formula & space group & system & method & result \\
\hline
Ge13SiC2 & Cm & -2% uniaxial strain along [001] & r²SCAN & energy relative to the unstrained cell 3.866 meV/atom; uniaxial stress, positive in tension -3.257 GPa \\
SrMgSn2Se4 & Cmmm & +3% biaxial strain in the (100) plane, other dimensions held & LDA & energy relative to the unstrained cell 18.01 meV/atom; mean in-plane stress, positive in tension 3.644 GPa \\
Mg$_3$SnSe$_2$Te$_2$ & R3m & +2.4% (11$\bar{2}$0) biaxial strain & PET-MAD-S 1.6 (machine-learned potential) & energy relative to the unstrained cell 8.152 meV/atom; mean in-plane stress, positive in tension 1.937 GPa \\
V$_2$NiAl$_2$B$_2$ & Cmmm & -1% (001) biaxial strain & MACE-MPA-0 (machine-learned potential) & energy relative to the unstrained cell 2.270 meV/atom; mean in-plane stress, positive in tension -3.392 GPa \\
antiperovskite Ba$_3$SnO & - & uniaxial strain ∥ [001]: +3% & WC & energy relative to the unstrained cell 5.783 meV/atom; uniaxial stress, positive in tension 1.892 GPa \\
ordered Ta$_{0.25}$Nb$_{0.75}$Ni$_2$ & P3m1 & +0.5% (10$\bar{1}$0) biaxial strain & PET-OMAD-S (machine-learned potential) & energy relative to the unstrained cell 0.589 meV/atom; mean in-plane stress, positive in tension 1.525 GPa \\
TiPt$_8$ & I4/mmm & -3% strain along the [110] axis, no transverse cell relaxation & MEAM (force field) & energy relative to the unstrained cell 15.64 meV/atom; uniaxial stress, positive in tension -11.34 GPa \\
wurtzite cadmium telluride & P6$_3$mc & -0.8% (10$\bar{1}$0) biaxial strain & bond-order (force field) & energy relative to the unstrained cell 0.869 meV/atom; mean in-plane stress, positive in tension -0.509 GPa \\